the reaction SiH3Br* → SiH3* + Br* on Si-terminated Mo5Si3(110) was studied in optB88-vdW//rev-vdW-DF2 (remark: the same calculation in rev-vdW-DF2 missed its lab check; the barrier may be too low, as DFT didn't follow the whole path; it probably has a faster way to split), where its intrinsic activation energy of the surface step, from the adsorbed reactant equals 0.49 eV and its transition-state energy referenced to the vapour-phase reactant equals -0.74 eV.
Within r2SCAN+rVV10, charge-compensated Nd-doped tetragonal ZrO2 (P42/nmc) with Nd on 6.25% of cation sites and vacancies on 1.56% of O sites (εxx = εyy = 0% referred to the polar phase's (111) plane, this phase's own lowest-energy orientation, one SQS realization, Zr30Nd2O63) (remark: the tetragonal cell is distorted, and is tetragonal only on average) is found to have a crystal volume per cation-sublattice site of 34.19 Å3 and a (σxx + σyy)/2 with z along the plane normal, tensile positive of 0.3 GPa.
Within HSE06 (relaxed in HSE06), interstitial H in amorphous Ga-Zn oxide (Ga:Zn = 2:1) (168-atom sample no. 7, Fermi level at the conduction band minimum, against ½H2) (remark: a learned potential made the glass; the activation energy is too high, to judge by measurements) is found to have an E_form,min + E_mig (long-range), charge +1 of 0.99 eV.
Within rev-vdW-DF2 on r2SCAN+rVV10 geometries, the reaction Si-CH3 + HBr → Si-Br + CH4 of one molecule with one Si-CH3 bond in organosilicate glass (SiCOH) with two methyl groups to three Si (modelled as Si27C18O45H54) (at one 1.83 Å bond picked for a low transition state, with the attacked Si bonded to 3 O and 1 C, and the leaving C to 3 H and 1 Si at angles of 110°, 110° and 113° to the bond) (remark: barely checked against measurements; the glass is a bond-switching model; probably about 0.2 eV too low, to judge by coupled cluster on molecules) is found to have an energy of the transition state with respect to the separated reactants (free molecule and glass) of 1.21 eV and an energy barrier relative to the most stable pre-reaction complex at the bond of 1.51 eV.
Within ωB97X-D3(BJ), gaseous GeBr2⁻ (doublet, anion of: dibromogermylene) is found to have a ZPE of 0.034 eV.
Within DFT-r2SCAN, a P–F defect pair (P_Ge–F_i) in germanium (at the measured lattice, charge 0, atom: F with 4 Ge at 2.06 to 2.52 Å, part of the defect) is found to have a ground-state Bader charge of F of -0.83 e.
A Si atom (in SiH; bonded to H, and to O and 3 Ir of the surface; one of 2 alike) of reacted Si2H6 (split into HOSi (with O from the slab, on Ir), 4 × H (on Ir) and SiH (on Ir and O)) on Ir(111), with a quarter layer of O in fcc hollows (2×2) (coverage 0.98 per nm²) was studied in PBEsol ΔSCF on r2SCAN+rVV10 geometries (remark: not checked against measurements; other products may be lower), where its ΔBE(Si 2p3/2) vs. Si bonded to 3 H and Si in Si2H6(g) after adding Φ of the adsorbate-free surface equals -0.29 eV.
Within r2SCAN+rVV10, a C atom (bonded to 2 O and C, and to Si of the surface) of intact adsorbed acetic acid on bare C54-TiSi2(001) (coverage 0.64 per nm²) (remark: the thin slab distorts; the surface is metastable, as it has a lower form) is found to have a distance from C to its nearest bonded O neighbour of 1.42 Å, a C-O bond length (max) of 1.48 Å, an interatomic distance between bonded C atoms of 1.50 Å, a length of the C-Si bond to the substrate of 1.98 Å and a height h above the top non-H atom of the adsorbate-free slab of 1.7 Å.
the dissociation of adsorbed CH3CHCHC into adsorbed CH2CHCHC and H on W(110) was studied in rev-vdW-DF2 (remark: this method missed its lab check), where its intrinsic activation energy of the surface step, from the adsorbed reactant equals 0.48 eV.
Within HSE06-D3(BJ)//r2SCAN+rVV10, the reaction O-H* + Ru(EtCp)(NC4H4) → O-Ru(NC4H4)* + EtCpH (Ru(EtCp)(NC4H4) = (ethylcyclopentadienyl)(pyrrolyl)ruthenium) on Cu2O(100) surface bearing 5.6 bridging OH groups per nm², representing the native oxide of copper (1.43 nm² periodic slab model) (remark: r2SCAN+rVV10 missed its lab check on barriers; a lower path may exist) is found to have a surface reaction barrier starting from the adsorbed state of 2.45 eV and a TS energy relative to separated reactants of 1.17 eV.
SiI3CH3 adsorbed on Si-terminated HfSi(210) (axes b < c < a) was studied in rev-vdW-DF2 (remark: an adsorbate has partly split; some starts fell apart, so it may be short-lived), where its shortest bond from adsorbate Si to surface Si equals 2.45 Å, its closest I(ads)–Hf(surf) contact equals 2.94 Å, its r(C–H) within the adsorbate equals 1.10 Å, its r(C–Si) within the adsorbate equals 1.90 Å and its largest Si-I bond length inside the adsorbate equals 2.97 Å.
A freestanding 1.18-nm-thick (111)-oriented thin film of molybdenum (space group Im-3m) (d = 13 ML, current parallel to [10-1], T = 300 K) was studied in DFT-r2SCAN (remark: not checked against measurements), where its width-normalised ballistic conductance for a chemical potential shift of -0.2 eV equals 9.72 G₀/nm, its width-normalised ballistic conductance for a chemical potential shift of -0.1 eV equals 8.40 G₀/nm, its width-normalised ballistic conductance for a chemical potential shift of +0.1 eV equals 6.32 G₀/nm and its width-normalised ballistic conductance for a chemical potential shift of +0.2 eV equals 7.43 G₀/nm.
The coherent twin boundary on (111) in InSb (space group F-43m) (a rotation twin) was studied in LDA on r2SCAN geometries (remark: not checked against measurements), where its fault energy per unit area equals 18.2 mJ/m².
Within B2GP-PLYP-D3(BJ)//ωB97X-D3(BJ), the removal of NH2 from gaseous WF(NH2) to leave WF (remark: not checked against measurements; a ground state's spin is unsure) is found to have a bond dissociation energy at 0 K of 4.62 eV.
A C atom (bonded to 2 C and O) of intact adsorbed hexafluoroacetylacetone (enol) on adsorbate-free (100) surface of Si0.5Ge0.5 with p(2×2)-ordered tilted dimers (surface concentration Γ = 0.82 nm⁻²) was studied in r2SCAN ΔSCF on r2SCAN+rVV10 geometries (remark: not checked against measurements; one random arrangement of the alloy; less sure, as electrons probably drifted into a level that the hole pulls down), where its C 1s core-level shift vs. gas-phase hexafluoroacetylacetone (reference C bonded to O and 2 C, 1.23, 1.43 and 1.54 Å from its non-H neighbours) equals -2.97 eV and its final-state (screening) part of the C 1s shift (relative to C bonded to O and 2 C in gaseous Hhfac, 1.23, 1.43 and 1.54 Å from its heavy neighbours) equals -2.14 eV.
Within RPBE-D3//r2SCAN+rVV10, AlCl3 adsorbed on α-cristobalite SiO2(101) with 4.9 Si-CH3 per nm² (coverage 0.61 per nm², intact) (remark: not checked against measurements; counts from the monomer, though the vapour can be largely dimers) is found to have an adsorption energy (negative if bound) of -0.60 eV.
a single Ru atom adsorbed on a pseudomorphic Cu single layer on Ru(0001) was studied in DFT-PBEsol (remark: the same calculation in r2SCAN+rVV10 missed its lab check on metal adatoms; the adatom is metastable, as it's lower once it enters or rearranges the surface; it's partly embedded in the top layer; the added element's arrangement is assumed), where its Ead, free-atom reference (negative for exothermic adsorption) equals -5.091 eV.
Within LC-ωPBE-D3(BJ)/SMD//B3LYP-D4, H3PO4-mediated Si–N bond scission in aqueous solution at a Si(OH)-NH vertex of the Si4(NH)6 cage (silicon nitride cluster model, H on the other vertices) (associative attack at 1 molar etchant, with 3 more water molecules included explicitly) (remark: this method missed its lab check) is found to have a G(reactant complex) − G(separated reactants) at 25 °C of -23.6 kJ mol⁻¹, an activation free energy from the separated reactants to the first transition state (Si–O bond formation) at 25 °C of -8.5 kJ mol⁻¹, a relative Gibbs energy of the intermediate adduct (25 °C, separated reactants taken as zero) of -37.6 kJ mol⁻¹, a G(TS2) − G(separated reactants) for the Si–N bond-breaking step at 25 °C of -19.8 kJ mol⁻¹ and a free energy of the product complex with respect to the isolated reactants at 25 °C of -130.8 kJ mol⁻¹.
Within LAK, Sr2Pt2Cd (space group Immm) (r2SCAN-optimized geometry with lattice parameters a < b < c) is found to have a ballistic conductance per unit area across the (001) plane of 0.316 ×10¹⁵ S/m², a ballistic conductance per unit area across the (100) plane of 0.494 ×10¹⁵ S/m², a ballistic conductance per unit area across the (010) plane of 0.492 ×10¹⁵ S/m², a ballistic conductance per unit area across the (110) plane of 0.512 ×10¹⁵ S/m², a ballistic conductance per unit area across the (101) plane of 0.488 ×10¹⁵ S/m² and a ballistic conductance per unit area across the (011) plane of 0.463 ×10¹⁵ S/m².
Within r2SCAN-D4//ωB97X-D3(BJ), the gas-phase dissociative ionization e⁻ + HfCp2H2 → HfCpH2 + Cp⁺ + 2 e⁻ (remark: not checked against measurements) is found to have a thermodynamic energy threshold E_thr at 0 K of 12.92 eV.
Within harmonic transition-state theory on optB88-vdW//rev-vdW-DF2, the reaction BH3* → BH2* + H* on Co(0001) (remark: the same calculation in rev-vdW-DF2 missed its lab check on barriers) is found to have a log10 of the forward rate coefficient in s⁻¹ at 200 °C of 10.6, a log10 of the forward rate coefficient in s⁻¹ at 300 °C of 11.1, a log10 of the forward rate coefficient in s⁻¹ at 400 °C of 11.5, a log10(k_rev/s⁻¹) at 300 °C, per site at unit coverages of 10.7 and a log10 of the reactive sticking coefficient at 300 °C of 0.0.
the gas-phase reaction GaEt3 → GaHEt2 + C2H4 was studied in ωB97M-V//PBE0-D3(BJ) (remark: not checked against measurements), where its ΔH_298K for the reaction equals 110.2 kJ mol⁻¹, its ΔG (298 K, 1 bar) equals 63 kJ mol⁻¹, its ΔG (500 K, 1 bar) equals 29 kJ mol⁻¹ and its ΔG (700 K, 1 bar) equals -5 kJ mol⁻¹.
Within r2SCAN + defect scattering theory, Ni on Pt's site in PtSi (space group Pnma) (remark: not checked against measurements; the crystal distorts easily, so it may depend on the cell; spin-orbit coupling would change it) is found to have an isotropic average of the dilute-limit defect resistivity per at.% of 4.54 μΩ cm per at.%.
a vacancy of Se in free-standing monolayer GeSe (puckered) was studied in r2SCAN+rVV10 (remark: an unsure charge correction; such values missed their lab check), where its (2+/+) charge transition level above the VBM equals -0.51 eV, its (2+/+) charge transition level below the CBM equals 2.12 eV, its (+2/+1) transition level referenced to vacuum equals -5.50 eV, its (−/2−) charge transition level above the VBM equals 1.43 eV, its (−/2−) charge transition level below the CBM equals 0.18 eV and its (-1/-2) transition level referenced to vacuum equals -3.56 eV.
the ionizing collision of an electron with a free OsF2 molecule producing OsF + F⁺ + 2e was studied in PBE0-D3(BJ)//ωB97X-D3(BJ) (remark: not checked against measurements; includes a large, rough spin-orbit shift), where its thermodynamic energy threshold E_thr at 0 K equals 22.66 eV.
A Zn atom (with a share of the trapped electrons; neighbours O at 2.08, 2.15, 2.22 and 2.23 Å; nearest metal In at 2.56 Å; 4.61 Å from the defect) at interstitial H (charge -1; as a hydroxyl; nearest metals Ga at 2.3 Å, In at 2.4 Å, Ga at 2.4 Å, Ga at 2.6 Å and In at 3.0 Å) in InGaZnO4 (amorphous) was studied in LAK on r2SCAN geometries (remark: such values missed their lab check; a learned potential made the glass; metals trap two of the electrons, and in HSE06 such forms are almost never as stable as charge +1; includes a lasting rearrangement of the glass), where its zinc-67 quadrupolar coupling C_Q equals -13.1 MHz and its quadrupolar asymmetry parameter ηQ equals 0.08.
L21 Ni2NbAl was studied in DFT-PBEsol (remark: not checked against measurements; the lattice has imaginary phonons at 295 K in one or more functionals), where its ballistic conductance per unit area across the (001) plane equals 0.566 ×10¹⁵ S/m², its ballistic conductance per unit area across the (110) plane equals 0.595 ×10¹⁵ S/m², its ballistic conductance per unit area across the (111) plane equals 0.617 ×10¹⁵ S/m² and its orientation-averaged ballistic conductance per unit area equals 0.595 ×10¹⁵ S/m².
Within r2SCAN-D4//ωB97X-D3(BJ), O⁻ formation from gaseous MoOF4 by electron-induced ion-pair dissociation, leaving MoF4⁺ (remark: not checked against measurements) is found to have a thermodynamic energy threshold E_thr at 0 K of 14.01 eV.
a two-atom system of uncharged K and Tl in free space (pair energy minus the sum of the isolated-atom energies, lowest state found) was studied in scalar-relativistic PBE0 (remark: not checked against measurements), where its two-body interaction energy at 0.7 Å separation equals 718.0 eV, its two-body interaction energy at 0.8 Å separation equals 434.5 eV and its two-body interaction energy at 0.9 Å separation equals 273.6 eV.
Within PBEsol + Boltzmann transport with a constant mean free path, BaMg2Pb2 (space group P4/nmm) (r2SCAN structure) (remark: the same calculation in r2SCAN missed its lab check; the mean Hall coefficient's sign depends on the scattering that is assumed; so anisotropic that a polycrystal's value can lie far from the mean) is found to have an ordinary low-field Hall coefficient RH for B ∥ a at 295 K (negative for electrons) of 11.2 ×10⁻¹⁰ m³/C, a weak-field ordinary Hall constant at 295 K for a c-axis field (positive if hole-like) of 3.71 ×10⁻¹⁰ m³/C and a directional mean of the ordinary Hall coefficient for ωcτ ≪ 1 at 295 K (RH < 0 for electrons) of 8.69 ×10⁻¹⁰ m³/C.
single iron adatom on suspended monolayer NbS2 (1H polytype) without defects (at the site where it adsorbs) was studied in rev-vdW-DF2, where its Bader charge on the Fe atom equals 0.68 e, its Hirshfeld atomic spin moment, Fe equals 2.81 μ_B, its net spin moment equals 4.82 μ_B, its shortest Fe-S distance equals 2.15 Å and its shortest Fe-Nb distance equals 2.84 Å.
the I-elimination step SiIN(C(CH3)(NCH3))(CH3)(ad) → SiN(C(CH3)(NCH3))(CH3)(ad) + I(ad) on the Ni/Si termination of NiSi(111) was studied in harmonic transition-state theory on r2SCAN+rVV10//rev-vdW-DF2 (remark: the same calculation in rev-vdW-DF2 missed its lab check on barriers; the surface itself rearranges), where its log10 of the forward rate coefficient in s⁻¹ at 200 °C equals 10.4, its log10 of the forward rate coefficient in s⁻¹ at 300 °C equals 10.7, its log10 of the forward rate coefficient in s⁻¹ at 400 °C equals 11.0 and its log10(k_rev/s⁻¹) at 300 °C, per site at unit coverages equals 1.1.